First-principles data

A neutral tungsten-on-aluminum antisite defect (site 2 of 5) in ordered W0.5Mo0.5Al5 [P312] (supercell of 36 atoms) was studied in hybrid DFT (HSE06), where its density of electronic states g(E) within roughly 0.4 eV on either side of the Fermi level equals 0.232 states/eV per atom. PdCoSn4 [P4/mmm] was studied in mBEEF, where its density of electronic states g(E) within roughly 0.4 eV on either side of the Fermi level equals 0.361 states/eV per atom. Within DD-RSH-CAM, Pt substituting for Rh in KRhO2 [R-3m] (1 in 7) is found to have a calculated HOMO-LUMO gap of 2.247 eV, a total spin moment m_s of the cell of 1 μB and a maximum atom-resolved spin moment of 0.562 μB. a (100)-oriented HfCu4Zn4 surface [I4/mmm] (film thickness 12.6 Å) was studied in vdW-DF2, where its density of electronic states g(E) within roughly 0.2 eV on either side of the Fermi level equals 0.406 states/eV per atom. Within DFT-PBEsol, La8AgGa2 [P-1] is found to have a lattice constant a of 5.110 Å, a lattice constant b of 6.995 Å and a lattice parameter c of 9.723 Å. Mg2CdSc6In3 [C2/m] was studied in DFT-PBEsol, where its bulk modulus K equals 67 GPa. Nb substituting for V in 1T-VSe2 [P-3m1] (1 in 9) was studied in r²SCAN+D3(BJ), where its density of electronic states g(E) within roughly 0.4 eV on either side of the Fermi level equals 0.498 states/eV per atom, its spin polarisation in the vicinity of the Fermi level equals 73.62 %, its total spin moment m_s of the cell equals 9.531 μB and its maximum atom-resolved spin moment equals 1.397 μB. Within OFR2, hydrogen replacing oxygen (3-fold site) in M-YTaO4 (substituted fraction x = 1/16) is found to have a total spin moment m_s of the cell of 1 μB. Within hybrid DFT (HSE06), a (010)-oriented ordered In0.5Ga0.5S surface [P21/m] (film thickness 11.0 Å) is found to have a calculated minimum direct energy gap of 2.211 eV. The (11-20) surface of Ga3Al2N2As3 [R3m] (7.3 Å film) was studied in HSE03, where its electron affinity χ equals 3.71 eV. Within DFT-PBEsol, manganese replacing cadmium in CdAs2 [I4122] (substituted fraction x = 1/16) is found to have a substitution energy E_sub of 0.97 eV. A (001) film of ScNbGe (about 7 Å thick (on the ordered crystal's own axes), with As for the outermost Sc) was studied in BLYP, where its calculated electronic band gap equals 0.00 eV. Within DFT (r2SCAN), a (001)-oriented MgMnF4 surface [C2/c] (film thickness 5.5 Å) is found to have a maximum atom-resolved spin moment of 4.413 μB. Fluorine replacing carbon in Ti2AlC MAX phase [P63/mmc] (substituted fraction x = 1/8) was studied in DFT-PBEsol, where its density of electronic states g(E) within roughly 0.4 eV on either side of the Fermi level equals 0.448 states/eV per atom. Within hybrid DFT (HSE06), a (111)-oriented YbTl3 surface [Pm-3m] (film thickness 5.4 Å) (remark: 4f levels left out) is found to have a calculated electronic band gap of 0.00 eV. Within HSEsol, a (0001)-oriented Mg4Cu2Zn surface [R-3m] (film thickness 14.1 Å) is found to have a density of electronic states g(E) within roughly 0.2 eV on either side of the Fermi level of 0.317 states/eV per atom. Within DFT (r2SCAN), a neutral missing platinum atom in Pt3Pd3Zn [P63/m] (28-atom supercell, elemental reference states) is found to have a formation enthalpy of 0.91 eV. Indium replacing magnesium in ordered BaMg1.5Zn0.5 [R-3m] (substituted fraction x = 1/12) was studied in AM05 (remark: doubtful: it includes the strain energy of another functional's geometry), where its substitution energy E_sub equals -0.87 eV. Within PET-MAD-S 1.6 (machine-learned potential), Hf3ZrC2Sn2 [P3m1] is found to have a ΔH_f of -0.88 eV atom⁻¹. Within DFT-PBEsol, a (010)-oriented YbH2O2Cl surface [P21/m] (film thickness 3.5 Å) (remark: doubtful: the average over energy may be far from the value at the Fermi level itself, and can even change the other way) is found to have a density of electronic states g(E) within roughly 0.2 eV on either side of the Fermi level of 3.249 states/eV per atom. a (10-10)-oriented CrGe surface [P6/mmm] (film thickness 18.6 Å) was studied in DFT (r2SCAN), where its surface energy σ equals 1.88 J m⁻². Within HISS+SOC, RuW3Ni2Cu2Al8 [Fmmm] is found to have a calculated electronic band gap of 0.00 eV. a (101)-oriented Pd4Ag3 surface [I4/mmm] (film thickness 8.3 Å) was studied in DFT (r2SCAN), where its density of electronic states g(E) within roughly 0.2 eV on either side of the Fermi level equals 0.790 states/eV per atom. Within SevenNet-0 (machine-learned potential), MnFe5CoNi5 [P4mm] is found to have a ΔH_f of -0.05 eV atom⁻¹.